amorphous SiO<sub>2</sub> with 4.1×10¹⁴ F atoms/cm², ligand transfer F* + AlH(CH3)2 → H* + AlF(CH3)2, which hands H to a top Si atom (originally bonded to 3 O and 1 F), 1.45 nm² surface cell | transition-state theory on HSE06-D3(BJ)//r2SCAN+rVV10 (remark: r2SCAN+rVV10 missed its lab check on barriers; a higher saddle may lie on the way; one patch of a glass that a learned potential made; the surface is metastable, as it has a lower form) | log10 of the reaction rate per free site (s⁻¹) from the gas at 1 Torr and 150 °C 2.6 | log10 of the reaction rate per free site (s⁻¹) from the gas at 1 Torr and 250 °C 2.2 | log10 of the reaction rate per free site (s⁻¹) from the gas at 1 Torr and 350 °C 1.9 | log10 of the unimolecular rate constant in s⁻¹ at 150 °C, adsorbed state to transition state 6.3 | log10 of the unimolecular rate constant in s⁻¹ at 250 °C, adsorbed state to transition state 7.2 | log10 of the unimolecular rate constant in s⁻¹ at 350 °C, adsorbed state to transition state 7.9
underdense amorphous InGaZnO<sub>4</sub> of density 5.24 g/cm³, O atom (of those within 4 Å) whose 1s level changes most at an O vacancy (charge 0) | r2SCAN with a full core hole (remark: such values missed their lab check; a learned potential made the glass; some sites aren't minima in HSE06; some sites include a lasting rearrangement of the glass) | mean O K-edge XAS centroid shift over 33 sites, relative to the same atom in the defect-free structure 0.06 eV | O K-edge absorption centroid shift relative to the same atom without the defect, minimum over 33 sites -0.27 eV | defect-induced shift of the O K-edge XAS centroid for the same atom (highest of 33 sites) 0.50 eV | site-to-site variation in the centroid shift of the oxygen K-edge absorption spectrum (1σ, 33 sites) 0.20 eV | O K-edge XAS center-of-mass shift vs. the same atom with no defect (avg. of the 4 sites with 1 O–Ga and 2 O–Zn bonds) 0.09 eV | O K-edge XAS center-of-mass shift vs. the same atom with no defect (avg. of the 3 sites with 1 O–Ga and 3 O–Zn bonds) 0.03 eV
Si [Fd-3m], Hf substituting for Si at the 90° Shockley partial, Burgers vector 1/6⟨112⟩, line along ⟨110⟩, glide plane (111), core structure: glide set, with the single-period reconstruction, one defect per 15.4 Å of line | r2SCAN (remark: not checked against measurements) | ε(0/-1) − E<sub>VBM</sub>,bulk at the core 0.52 eV
N<sub>2</sub>H<sub>4</sub>* → NH<sub>2</sub>NH* + H* on Rh(211) precovered with 5.6 Cl/nm², surface cell area 1.07 nm² | harmonic transition-state theory on r2SCAN+rVV10//rev-vdW-DF2 (remark: the same calculation in rev-vdW-DF2 missed its lab check on clean surfaces' barriers; the layer rearranges into a higher form than its reference, and a lower one may exist; the slab's lower magnetic state isn't used) | log₁₀ of the forward rate constant k<sub>f</sub> (s⁻¹) at 200 °C 4.4 | log₁₀ of the forward rate constant k<sub>f</sub> (s⁻¹) at 300 °C 5.9 | log₁₀ of the forward rate constant k<sub>f</sub> (s⁻¹) at 400 °C 7.1 | log10(k<sub>rev</sub>/s⁻¹) at 300 °C, per site at unit coverages 5.6
interstitial Ca in a-SiCN:H with 21 at.% H, total charge 0, sample mean over the set of cells | r2SCAN (remark: the glass is a bond-switching model) | Bader atomic charge of Ca at the TS of the hop 1.45 e | total magnetic moment at the transition state of migration 0.0 μB | nearest-neighbor distance of Ca at the transition state of migration 2.00 Å | strain energy of the glass at the transition state of migration 2.10 eV
GaAs, vacancy–boron complex (V<sub>As</sub>–B<sub>Ga</sub>), M<sub>tot</sub> = 0 μ_B at q = +1, M<sub>tot</sub> = 1 μ_B at q = 0, metastable state at q = 0 | HSE06 + one-dimensional multiphonon theory (remark: other routes probably dominate; such values missed their lab check badly, and real capture can be far faster) | direct non-radiative multiphonon capture cross-section for electrons at 300 K, defect initially in charge state +1 2.7e-15 cm² | direct non-radiative multiphonon capture cross-section for electrons at 150 K, defect initially in charge state +1 1.6e-15 cm² | direct non-radiative multiphonon capture cross-section for electrons at 450 K, defect initially in charge state +1 4.2e-15 cm² | electron capture coefficient C<sub>n</sub> at 300 K by direct multiphonon capture, initial charge state +1 1.3e-07 cm³/s | E<sub>a</sub> of the electron capture cross section around 300 K, defect initially in charge state +1 0.03 eV
zircon-type ZrSiO<sub>4</sub>, yttrium–fluorine complex (Y<sub>Zr</sub>–F<sub>O</sub>), charge 0, atom: F with 1 Si at 1.66 Å, 1 Y at 2.33 Å and 1 Zr at 2.49 Å, part of the defect | r2SCAN | ground-state q<sub>Bader</sub>(F) -0.87 e
amorphous indium zinc oxide with an atomic In:Zn ratio of 1:5, O atom (bonded to 1 In and 3 Zn; 3.03 Å from the defect) at interstitial H (charge -1; as H on metal; nearest metals Zn at 1.7 Å, Zn at 1.7 Å, Zn at 1.9 Å, Zn at 3.1 Å and Zn at 3.2 Å) | LAK on r2SCAN geometries (remark: such values missed their lab check; a learned potential made the glass; usually not the lowest form at this charge) | NQCC C_Q for ¹⁷O 1.64 MHz
outward diffusion of F at the Si-terminated ZrSi2(021) surface, axes c < a < b, the most weakly bound atom of an adsorbed layer of 9.8 F atoms/nm² (6 per cell), with the others left on the surface, from its most stable site 2.58 to 5.16 Å deep to that up to 2.58 Å deep | RPBE on rescaled rev-vdW-DF2 geometries (remark: not checked against measurements; a lower minimum on the inner side makes the barrier from there higher; the saddle leads to a state with another adatom moved) | overall activation barrier E<sub>a</sub> (not ZPE-corrected) 0.61 eV
near-interface V_O at the 4H-SiC(1-100)/SiO<sub>2</sub> interface, 2-coordinated site (all Si) in amorphous SiO<sub>2</sub>, 5.5 Å away from interface 1 | HSE06 (remark: one site in one model) | net spin moment of the cell at charge +2 0.00 μB | closest Si–Si distance across the vacancy at charge +2 4.26 Å
HfZrO4 [Pc], La on Zr's site next to Sc on Hf's site, polar orthorhombic phase, Hf and Zr in alternate (001) planes, charge -1, spin 1/2, about C1 symmetry, nucleus: La with 8 O at 2.30 to 2.93 Å, part of the defect, 2.31 Å from the atom with the most spin | PBEsol on HSE06 geometries (remark: this charge is never the stable one; the isotropic part lacks core polarization) | A<sub>iso</sub>(¹³⁹La) 94.0 MHz | lanthanum-139 axial hyperfine parameter b (with A∥ = a + 2b) 52.6 MHz
BaTiO<sub>3</sub> [P4mm], tetragonal perovskite structure, shear on the (011) plane in the [100] direction, all other stress components relaxed | r2SCAN (remark: not checked against measurements; in r2SCAN the structure is unstable, or nearly so, even before it's strained; earlier instabilities weren't tested) | engineering shear strain γ at the ideal shear strength 15.8 %
polar orthorhombic (Pca21) ZrO2 with Al on 6.25% of the cation sites and W on 3.12% of the cation sites, stress-free, one quasi-random Zr29Al2WO64 cell, lowest unconstrained path found for polarization reversal in 32 formula units | r2SCAN+rVV10 | cell volume per cation at the saddle point 33.93 Å³ | computed energy gap (at the transition state) 3.1 eV
monoclinic HfO<sub>2</sub>(001) surface after amination, with 3.8 bridging NH<sub>2</sub> per nm² and 3.8 bridging OH per nm², band of the bend of OH bonded to two Hf (mixed with the rock of CH3 bonded to Si; the lower in wavenumber of 2 such; one mode per cell) at the reacting site after the step N-H* + SiMe3(NMe2) → N-SiMe3* + HNMe2, cell area 1.1 nm² | r2SCAN+rVV10 (remark: such values missed their lab check in r2SCAN+rVV10; the product may have lower forms) | harmonic wavenumber 853 1/cm
AlN, oxygen–lithium complex (O<sub>N</sub>–Li<sub>Al</sub>), charge 0, spin 1/2, about Cs symmetry, nucleus: Al with 4 N at 1.87 to 1.89 Å, 1.89 Å from the atom with the most spin | r2SCAN on HSE06 geometries | ²⁷Al quadrupolar coupling constant 3.37 MHz | N↑ − N↓ in the atom's Voronoi cell -0.001 electrons
surface reaction SiF<sub>3</sub>CH<sub>3</sub>_ads → SiF<sub>2</sub>CH<sub>3</sub>_ads + F_ads on Ti<sub>5</sub>Si<sub>3</sub>(0001), Si/Ti termination | RPBE//rev-vdW-DF2 (remark: not checked against measurements; the program warned about an electronic state) | ΔE of reaction with adsorbates at infinite separation -1.32 eV
Si<sub>2</sub>N<sub>2</sub>O, N primary knock-on atom (PKA), sinoite, lattice axes ordered c < b < a, site with 3 bonds to Si, 200-atom cell, 0 K, primary knock-on directed roughly 3° off [-100], 76° from the nearest bond direction, line passing 0.2 Å from the N atom 3.9 Å ahead, single MD trajectory, recoil energy 18.8 eV | PBEsol on r2SCAN geometries (remark: not checked against measurements) | maximum potential energy along the trajectory relative to the perfect crystal 15.32 eV
thermal ALD of TiSi2 on Si-terminated C49-TiSi2(021) (axes a < c < b) from Ti(CH3CH(CH3)O)4, then SiCl4, then H2, doses: 10 Pa for 2 s then 100 Pa for 10 s then 100 Pa for 10 s, with 5 s purges | a mean-field microkinetic model on r2SCAN+rVV10//rev-vdW-DF2 (worse than guessing on published processes) (remark: this model missed its lab check; growth from the precursor alone may be false; the model has no sink for the precursor's carbon, so any that stays limits growth; no growth of TiSi2, with solid TiC favoured; that may be false, as this functional puts deposition too far uphill; the precursor alone deposits more if its residues can form a compound) | net Si GPC at 400 °C 0.037 atoms/nm² | net Ti GPC at 400 °C 0.038 atoms/nm²
a-Al<sub>2</sub>O<sub>3</sub>/a-InGaZnO<sub>4</sub> stack, O atom (bonded to 1 Ga at 1.89 Å and 2 In at 2.06 to 2.12 Å; 4.4 Å from the defect's centre; 4.4 Å into the amorphous InGaZnO4 from the interface) at C on O's site with added H (charge +5; 2.7 Å into the amorphous InGaZnO4 from the interface) in a stack | HSE06 ΔSCF (remark: atoms' shifts narrowly missed their lab check; one small model of the interface; includes a wider rearrangement of the stack; atoms move off their sites) | O 1s chemical shift from the average binding energy in the bulk-like region of the amorphous InGaZnO<sub>4</sub> in the absence of the defect 0.31 eV
the reaction Ir(C2H4)2(acac)* → Ir(CH3C(O)CC(CH3)O)(C2H4)2* + H* on Ir(111) precovered with 7.4 Si per nm², 1.61 nm² cell, acac: acetylacetonate | optB88-vdW//rev-vdW-DF2 (remark: the same calculation in rev-vdW-DF2 missed its lab check on clean surfaces' barriers) | reaction barrier measured from the adsorbed reactant 1.50 eV | transition-state energy referenced to the vapour-phase reactant -1.70 eV
H<sub>3</sub>O⁺-mediated acid hydrolysis of SiH<sub>3</sub>-H at the silicon–hydrogen bond in aqueous media, direct mechanism with no adduct intermediate, 3 additional explicit waters, etchant concentration 1 mol/L | B3LYP-D4/C-PCM (remark: this method missed its lab check; probably too high, as the hydronium must stay beside the bond) | free energy difference at 25 °C between the two points that fix the ωB97M-V barrier (upper minus lower) 140.1 kJ/mol
β-Si<sub>3</sub>N<sub>4</sub>(10-10) surface with 4.5 NH<sub>2</sub> and 4.5 NH groups per nm², Cl atom (bonded to B; accepting 2 H bonds from N; one of 3 alike) of intact adsorbed BCl3, surface coverage 0.76 nm⁻² | r2SCAN on r2SCAN+rVV10 geometries | ground-state partial charge on Cl from Bader analysis -0.72 e | q<sub>Bader</sub>(Cl) with the core hole (hole charge included) 0.02 e | core-hole-induced increase in the adsorbate's Bader electron count (overestimates CT) 0.13 | difference between the highest and lowest initial-state Cl 2p3/2 shifts of like atoms 0.36 eV
Si–N bond cleavage by aqueous HF<sub>2</sub>⁻ in the silicon nitride cluster model Si(OH)<sub>3</sub>-NH<sub>2</sub>, microsolvated by 2 extra waters, 1 mol/L etchant, associative route | ωB97M-V/SMD//B3LYP-D4 (remark: this method missed its lab check) | G<sub>rel</sub> of the reactant complex (RC) at 25 °C, with the infinitely separated reactants set to zero 14.4 kJ/mol | ΔG‡(TS1) vs. separated reactants (Si–F formation, 25 °C) 39.4 kJ/mol | ΔG of the adduct intermediate with respect to the separate reactants at 25 °C -23.8 kJ/mol | free energy of the second transition state (Si–N bond breaking) relative to the isolated reactants at 25 °C -11.4 kJ/mol | Gibbs energy ΔG of the post-reactive complex relative to the reactants at infinite separation (25 °C) -35.3 kJ/mol
cleavage of SiH<sub>3</sub>Cl* into SiH<sub>2</sub>Cl* and H* on the (111) face of Ni/Si-terminated NiSi predosed with 1.3 iPr-amd per square nanometre, 1.54 nm² cell, iPr-amd: N,N'-diisopropylacetamidinate | harmonic transition-state theory on rev-vdW-DF2 (remark: this method missed its lab check on clean surfaces' barriers; getting through the layer probably has a higher barrier; no saddle, as the path falls straight to the products) | log10(k<sub>rev</sub>/s⁻¹) at 300 °C, per site at unit coverages 2.2 | decadic logarithm of the reactive sticking coefficient at 300 °C in the absence of blocking by the layer -1.3
the reaction CH3CHC* → CH2CHC* + H* on Al-terminated D023-ZrAl3(110) | RPBE//rev-vdW-DF2 (remark: not checked against measurements) | ΔE of reaction with adsorbates at infinite separation 0.21 eV
antipolar orthorhombic (Pbca) Hf<sub>0.5</sub>Zr<sub>0.5</sub>O<sub>2</sub> doped with 6.25 cat.% Sn, coherent with the (001) plane of the polar phase at -2% biaxial strain, in its own most stable orientation, one SQS supercell (Hf<sub>15</sub>Zr<sub>15</sub>Sn<sub>2</sub>O<sub>64</sub>) | r2SCAN+rVV10 (remark: not checked against measurements) | energy difference from the polar Pca2_1 film, E − E<sub>film</sub>(Pca2_1) -42.6 meV per formula unit
clean InAs(110), surface As atom (bonded to 3 In, and to Si of the adsorbate; 0.3 Å below the adsorbate-free surface's top heavy atom) beside the adsorbed product of the step SiMe3(NMe2) → SiMe3* + NMe2*, surface coverage 0.64 nm⁻² | PBEsol ΔSCF on r2SCAN+rVV10 geometries (remark: its lab check passed, but had no case like this; its calibration, in a metal, may not carry over; the product may have lower forms) | As 3d5/2 BE (vs. E<sub>vac</sub> of the adsorbate-free surface, one-point calibration to experiment) 45.62 eV
HF cleavage of Si-C in SiF<sub>3</sub>-CF<sub>3</sub>(aq), a cluster model of a low-κ film as made or after plasma, microsolvated by 3 extra waters, 1 mol/L etchant, associative route | ωB97M-V/SMD//B3LYP-D4 (remark: this method missed its lab check) | gas-phase electronic contribution to ΔG‡ at 25 °C 103.1 kJ/mol | continuum solvation term of the activation Gibbs energy ΔG‡ at 25 °C 22.0 kJ/mol | zero-point component ΔE<sub>ZPE</sub> of the Gibbs activation energy at 25 °C -6.8 kJ/mol | thermal enthalpy component of the free energy barrier at 25 °C 2.6 kJ/mol | entropic component of the activation free energy (−TΔS, 25 °C) -6.9 kJ/mol
bare Ru(0001), C atom (bonded to O and Co, and to 3 Ru of the surface) of intact adsorbed Co(CO)3(NO), coverage 0.99 per nm² | r2SCAN+rVV10 (remark: partly dissociated, with a bond stretched by over 18%) | C-O bond distance 1.22 Å | C-Co bond distance 1.84 Å | minimum C–Ru bond distance to the substrate 2.10 Å | maximum C–Ru bond distance to the substrate 2.47 Å | height along the surface normal, measured from the adsorbate-free slab's topmost heavy atom 1.7 Å
[Ba(H<sub>2</sub>O)<sub>9</sub>]²⁺ + C<sub>2</sub>H<sub>4</sub>O<sub>7</sub>P<sub>2</sub>⁴⁻ ⇌ [Ba(C<sub>2</sub>H<sub>4</sub>O<sub>7</sub>P<sub>2</sub>)(H<sub>2</sub>O)<sub>4</sub>]²⁻ + 5 H<sub>2</sub>O (aq), ligand, in any protonation state: 1-hydroxyethane-1,1-diphosphonate | r2SCAN-D4/SMD//B3LYP-D4 with no outer waters (remark: the same calculation in ωB97M-V/SMD missed its lab check; the method's mean absolute error on like measurements is 10.1 log units) | decadic logarithm of the complexation constant at 25 °C 17.9
In-substituted ZnTe (F-43m, 3.12% In occupancy on the Zn site, 5.6×10²⁰ cm⁻³), periodically repeated neutral impurity, at the pure host's r2SCAN+rVV10 lattice constants, SOC not included | TASK on r2SCAN geometries (remark: not checked against measurements) | computed VBM-referenced mean energy of the in-gap impurity band (IB) for majority spin 1.97 eV | computed onset of the in-gap majority-spin impurity band (VBM set to zero) 1.71 eV | computed energy from the top of the valence band to the top of the majority-spin impurity band within the bandgap 2.04 eV | electron filling of the in-gap majority-spin dopant band 100 % | degree of localisation on In of the majority-spin impurity band in the gap 28 % | weight of the majority-spin in-gap impurity band on the neighbors of In 56 %
α-Ti, vacancy–nickel complex (V<sub>Ti</sub>–Ni<sub>Ti</sub>), at the global minimum of its migration energy profile | PBEsol (remark: a rival form or path lies close; this method missed its lab check) | lowest eigenvalue of the elastic dipole tensor (positive for lattice expansion) -14.7 eV | median of the three elastic dipole tensor eigenvalues (positive when the crystal tends to expand) -12.6 eV | largest eigenvalue of the defect force-dipole tensor (positive when the defect expands the lattice) -7.4 eV